- HfF₄ over W(110) half covered by a (2×1) O adlayer in threefold hollows, adsorbed as the whole molecule, 0.88 per square nanometre: r²SCAN+rVV10 Bader net charge on the adsorbed molecule or its fragments -0.07 e, adsorption-induced work function change 0.64 eV
- (0001) surface of β-Si₃N₄ terminated by NH₂ (6.0 nm⁻²) and NH (6.0 nm⁻²), etch step (*N)2(*NH)Ge(NH2) + HF(g) + H2O(g) → (*N)2(*NH)GeF + H2O(g) + NH3(g) (HF replacing NH2, with H2O as the proton's relay; Ge in place of the reacting Si atom), simulation cell of 1.50 nm²: transition-state theory on HSE06-D3(BJ)//r²SCAN+rVV10 (remark: r2SCAN+rVV10 missed its lab check on barriers) log10 of the rate constant in s⁻¹ for reaction from the adsorbed state at 25 °C -3.5, log10 of the rate constant in s⁻¹ for reaction from the adsorbed state at 250 °C 3.2, log10 of the rate constant in s⁻¹ for reaction from the adsorbed state at 600 °C 6.8
- gaseous Co(CO)(NO)(N2), name: carbonyl(dinitrogen)(nitrosyl)cobalt: binary-encounter-Bethe (BEB) theory on Hartree-Fock orbitals with an ωB97M-V threshold (remark: not checked against measurements; its ionization threshold is unsure; Hartree-Fock's electronic state may differ from DFT's; spin-contaminated) σ_ion (total, electron impact, 50 eV) 8.58 Å², σ_ion (total, electron impact, 70 eV) 9.85 Å², σ_ion (total, electron impact, 100 eV) 10.3 Å², σ_ion (total, electron impact, 200 eV) 9.29 Å², σ_ion (total, electron impact, 500 eV) 6.10 Å², σ_ion (total, electron impact, 1000 eV) 3.89 Å²
- isolated neutral Fe–W diatomic system, lowest-energy electronic state found: scalar-relativistic r²SCAN HOMO energy at 1.3 Å -3.64 eV, HOMO energy at 1.4 Å -3.69 eV, HOMO energy at 1.5 Å -3.75 eV, HOMO energy at 1.6 Å -3.82 eV, HOMO energy at 1.8 Å -3.87 eV, HOMO energy at 2 Å -3.86 eV
- methylated amorphous SiO2 (a model of SiOCH), with 2.8 Si-CH3 and 1.4 OH per nm², carrying the product of O-H* + Ru(PhEt)(Et-chd) → O-Ru(PhEt)(Et-chd·H)*, reaction Ru(PhEt)(Et-chd·H)* + H2 → RuH(PhEt)* + Et-chd·H2, 1.45 nm² cell, gas at 10 Pa: transition-state theory on rev-vdW-DF2//r²SCAN+rVV10 (remark: not checked against measurements; a higher saddle may lie on the way; a lower path may exist; an unconfirmed saddle; its electronic state is in doubt; one patch of a glass that a learned potential made; the slab may have a lower form; with estimated vibrations) log10 of the net turnover frequency in s⁻¹ at 150 °C, neglecting competing reactions -13.9, log10 of the net turnover frequency in s⁻¹ at 250 °C, neglecting competing reactions -10.7, log10 of the net turnover frequency in s⁻¹ at 350 °C, neglecting competing reactions -8.5, log10 of the net turnover frequency in s⁻¹ at 450 °C, neglecting competing reactions -6.9
- polar orthorhombic (Pca21) ZrO2 with Se on 6.25% of the anion sites, unstrained Zr₃₂O₆₀Se₄ supercell: r2SCAN meta-GGA tr(ε^S)/3 (static, relative) 30.0, κ along the long axis a (static, fixed strain) 25.7, strain-clamped static dielectric constant εbb 28.4, εcc(0) at fixed strain, c being the polar axis 35.9
- w-Al₀.₆₇Sc₀.₃₃N:Gd with Gd at 8.33% of cation sites, unstressed single-domain crystal, disorder represented by a single Al₂₈Sc₁₆Gd₄N₄₈ quasirandom cell: DFT-LDA (remark: not checked against measurements) elastic constant C11 272 GPa, elastic constant C12 154 GPa, elastic constant C13 138 GPa, elastic constant C33 184 GPa, elastic constant C44 92 GPa
- B-ditantalum pentoxide, Ag substitutional on Ta, using elemental reference phases for the atomic chemical potentials: rev-vdW-DF2 with HSE06 band edges (remark: not checked against measurements) formation energy ΔEf with the Fermi level at the center of the bandgap 11.33 eV, favoured charge state with the Fermi energy at the middle of the band gap -3 e
- bare Rh(111), surface Rh atom (bonded to 9 Rh, and to O of the adsorbate; 0.1 Å above the adsorbate-free surface's top heavy atom; one of 6 alike) beside the adsorbed product of the step O2 → O* + O* (O2 dissociates at its O-O bond), coverage 1.01 per nm²: r²SCAN on r²SCAN+rVV10 geometries (remark: the product may have lower forms) Rh Bader charge (ground state) 0.20 e, Rh Bader charge (core-hole state, incl. hole charge) 0.06 e, highest minus lowest initial-state Rh 3d5/2 core-level shift (CLS) among like atoms 0.13 eV
- isolated neutral Ba–Os diatomic system, lowest-energy state found, zero impact parameter, as a function of c.m. collision energy: scalar-relativistic Hartree-Fock (remark: not checked against measurements) distance of closest approach at 300 eV 1.026 Å, distance of closest approach at 1000 eV 0.769 Å, distance of closest approach at 3000 eV 0.566 Å
- Pca2₁ Hf₀.₅Zr₀.₅O₂ with 6.25% Sc on cation sites, compensated by vacancies on 1.56% of O sites, +2% biaxially strained (111) film, disorder represented by a single Hf₁₅Zr₁₅Sc₂O₆₃ SQS, concerted polarization flip, polar and spacer layers exchanging roles: r2SCAN meta-GGA (remark: the same calculation in r2SCAN+rVV10 missed its lab check; real films switch at far lower fields) intrinsic coercive field for forward switching, from the steepest slope of the energy path 7.2 MV/cm, ideal coercive field from the steepest point of the switching energy profile, backward 7.9 MV/cm
- amorphous indium gallium zinc oxide with an atomic ratio of In:Ga:Zn = 1:1:2, O atom (bonded to 1 In and 2 Ga; 2.61 Å from the defect) at an O vacancy (charge 0; the missing O was bonded to 2 Ga and 1 Zn; nearest metals Ga at 1.4 Å, Ga at 1.4 Å, Zn at 2.1 Å, In at 3.1 Å and Zn at 3.2 Å): LAK on r²SCAN geometries (remark: such values missed their lab check; a learned potential made the glass) ¹⁷O quadrupolar coupling constant C_Q 5.68 MHz
- hydroxylated anatase TiO₂(001) surface bearing 4.7 terminal OH/nm², after 1.6 OH/nm² were substituted by F, surface area of 1.28 nm² per cell: r²SCAN+rVV10 (remark: a rebuilt layer, which a real surface needn't reach) mean Bader charge per added fluorine atom bonded to 1 Ti -0.67 e, mean F-Ti bond length for added F bonded to 1 Ti 1.805 Å
- a free-standing (0001) film of 2 cation layers cut from wurtzite (P63mc) ZnO, bare, faces named by its polarization as cut: r²SCAN+rVV10 (remark: not checked against measurements; the film left that phase as it relaxed, and what it became depends on the search) mean bond distance from O to its 3 nearest-neighbor cations at the surface the polarization points toward 1.87 Å, mean Bader charge of 3-coordinate oxygen at the positively polarised face -1.27 e
- wurtzite MgO with 5 Be for Mg in 16 formula units, lowest arrangement found, stress-free: DFT (PBEsol) (remark: not checked against measurements; the rock-salt cell is probably only metastable; the wurtzite cell's phonons weren't tested) energy relative to the rock-salt phase -65.3 meV per formula unit
- interstitial O₂ in amorphous InGaZnO_x (In:Ga:Zn = 1:2:1), at a site beside a void where it rests at charge 0 as a triplet O2 molecule, with O bonded to In at 2.59 Å, and O bonded to In at 2.45 Å: HISS (remark: a learned potential made the glass; not checked against measurements, and a related check on crystals missed; one site in one model) E_CBM - E(−2/0) 1.42 eV
- hydroxylated hexagonal La₂O₃(0001) (10.0 OH nm⁻²), reaction O-Hf(NEtMe)3* + H2O → O-Hf(NEtMe)2(OH)* + HNEtMe (co-reactant's ligand exchange; following O-H* + Hf(NEtMe)4 → O-Hf(NEtMe)3* + HNEtMe; the grafted Hf is bonded to one O and one OH of the surface), A = 1.20 nm² per surface cell: r²SCAN+rVV10 qB(reacting Hf, TS) 2.56 e, qB(reacting N, TS) -1.23 e, qB(reacting O, TS) -1.25 e, qB(reacting H, TS) 0.56 e
- dissociative attachment process e + Nb(O)H₂ → O⁻ + NbH₂ in the gas phase: PBE0-D3(BJ)//ωB97X-D3(BJ) (remark: not checked against measurements) thermodynamic threshold energy at 0 K 6.18 eV
- rhombohedral aluminium trifluoride, W substitutional on Al: DD-RSH-CAM (remark: the carriers may be the host's own; a charge may not be stable) highest stable charge state 3 e
- w-Al₀.₇₅Sc₀.₂₅N:Y with Y at 16.7% of cation sites, zero stress, one Al₂₈Sc₁₂Y₈N₄₈ special quasirandom structure (SQS): HSE06 on r²SCAN+rVV10 geometries (remark: this method missed its lab check) calculated energy gap (counting any defect levels) 4.17 eV
- the reaction NH3* → NH2* + H* on Mo(110) precovered with 12.5 CO per nm², 1.12 nm² cell: rev-vdW-DF2 N–H distance in the transition state, breaking bond 1.41 Å, magnitude of the imaginary frequency at the transition state in the rigid-slab approximation 1287 cm^-1, Q_ads^TS (Bader, net) -0.22 e, ZPE(TS) − ZPE(reactant state) -0.19 eV
- O dangling bond (backed by one Si) near the interface of SiO2 on Si0.75Ge0.25(001) strained to Si, 5.3 Å into the amorphous SiO2 from interface 1, total charge 0, reaction: O-H + H′2 → O-H′ + HH′: HSE06 hybrid DFT (remark: one path at one site in one model; the products have a lower arrangement; this method missed its lab check) EFS relative to isolated neutral passivated site + H₂(g) 0.08 eV
- gas-phase dissociative electron attachment e⁻ + Mo(NtBu)2Me2 → Mo(NtBu)2Me + CH3⁻: ωB97M-V//ωB97X-D3(BJ) (remark: not checked against measurements) thermodynamic threshold energy at 0 K 2.89 eV
- gas-phase reaction Ti(NH2)3(NMe2) → Ti(NH2)3 + NMe2: a collision-limit estimate on r²SCAN-D4//PBE0-D3(BJ) (remark: not checked against measurements) common logarithm of an upper bound on the high-pressure-limit rate constant in s⁻¹ at 200 °C -14.8, common logarithm of an upper bound on the high-pressure-limit rate constant in s⁻¹ at 300 °C -8.9, common logarithm of an upper bound on the high-pressure-limit rate constant in s⁻¹ at 400 °C -4.7
- gaseous SnCl3(SMe)⁺, doublet, cation of: trichloro(methanethiolato)tin: ωB97X-D3(BJ) maximum Hirshfeld atomic spin population for Cl 0.01, Hirshfeld spin population on the methanethiolato ligand 0.96
- Cl on O's site in amorphous In-Ga-Zn oxide (In:Ga:Zn = 3:1:1), at an O site originally bonded to In at 2.06 Å, In at 2.06 Å, In at 2.17 Å: r2SCAN meta-GGA (remark: a learned potential made the glass; not checked against measurements; one site in one model) ΔE for filling V_O with ½Cl₂ (q = 0 → +1, EF = E_CBM, negative if favorable) -2.02 eV, ΔE for filling V_O with ½Cl₂ (q = +2 → +1, EF = E_CBM, negative if favorable) -2.26 eV
- a-HfO₂ slab with 6.7 surface OH per nm², reaction imidazole → N2C3H3* + H* (by N-H scission), A = 1.19 nm² per cell: optB88-vdW//r²SCAN+rVV10 (remark: r2SCAN+rVV10 missed its lab check on barriers; one patch of a glass that a learned potential made) reaction barrier from the adsorbed state 0.77 eV, energy of the transition state with respect to the separated reactants -0.76 eV
- gas-phase reaction Cu(hfac)(vtms) → Cu(hfac) + SiMe3(vinyl), hfac: hexafluoroacetylacetonato, vtms: vinyltrimethylsilane: a collision-limit estimate on PBE0-D3(BJ) (remark: not checked against measurements) common logarithm of an upper bound on the high-pressure-limit rate constant in s⁻¹ at 200 °C -0.4, common logarithm of an upper bound on the high-pressure-limit rate constant in s⁻¹ at 300 °C 3.1, common logarithm of an upper bound on the high-pressure-limit rate constant in s⁻¹ at 400 °C 5.6
- Zr-substituted wurtzite AlN (cation-site fraction 6.25%) with compensating cation vacancies (cation-site fraction 2.08%), (0001) film, biaxial strain ε = +1%, one quasi-random cation arrangement in an Al₄₄Zr₃N₄₈ cell: r²SCAN+rVV10 effective coordination number (ECN) of Al 4.0, average bond length lav of Al 1.901 Å, effective coordination number (ECN) of Zr 4.0, average bond length lav of Zr 2.067 Å, effective coordination number (ECN) of N 3.9, average bond length lav of N 1.907 Å
- Si₂H₆(ads) → SiH₃SiH₂(ads) + H(ads) on Si-terminated IrSi(011) (axes b < a < c): RPBE//rev-vdW-DF2 (remark: it probably has a faster way to split) apparent activation energy relative to the gas-phase reactant 0.64 eV
- reaction Si3H8* + Cl* → SiH3SiH2SiH2* + HCl* on Ni/Si-terminated NiSi(010) (axes b < a < c): r²SCAN+rVV10//rev-vdW-DF2 (remark: the same calculation in rev-vdW-DF2 missed its lab check; an adsorbate has partly split) activation barrier with respect to the separately adsorbed reactants 1.30 eV
- gaseous AlH3(C2H4), name: (ethylene)trihydridoaluminium: ωB97M-V//ωB97X-D3(BJ) energy change of the cation on relaxation from the neutral geometry (with rearrangement) -3.03 eV